First-principles data

- In4Rh2YLa (C2/m, #12), under 4.5 GPa pressure: PET-OMat-S (machine-learned potential) cell volume per atom 22 Å³/atom
- LuNa3Cl6 (R-3, #148): DFT (r2SCAN) cell volume per atom 26 Å³/atom
- SnIn3Sc3Se8 (R-3m, #166): MACE-MPA-0 (machine-learned potential) frequency of the lowest Γ-point optical mode (negative values denote imaginary frequencies) 30.28 cm^-1
- Ag4Sn (C2/m): hybrid DFT (HSE06) formation energy 0.0 eV/atom
- Pb3MgS2SeTe (I4mm, #107), +0.8% strain applied along the [110] axis: MS1 median energy of optical excitations 2.987 eV
- orthorhombic dichromium boride, (001) in-plane biaxial strain of +3.6%: DFT (r2SCAN) electronic density of states near the Fermi level (within about 0.4 eV) 0.797 states/eV per atom, strain energy 46.38 meV atom⁻¹, mean in-plane normal stress in the tension-positive convention 20.82 GPa
- SnBa4 (I4/m, #87): PET-OMAD-S (machine-learned potential) (remark: doubtful: it relaxed to a cell whose proportions differ from the given one's by over 8%) VRH shear modulus G 6.59 GPa, Young's modulus E in the Hill approximation 16.21 GPa, elastic stiffness constant C11 13.95 GPa, elastic stiffness constant C12 7.77 GPa, elastic stiffness constant C13 4.36 GPa, elastic stiffness constant C33 32.53 GPa
- BiScNa2Se2S2 (P2/m, #10), (001) in-plane biaxial strain of +0.5%: vdW-DF-cx cell volume per atom 23 Å³/atom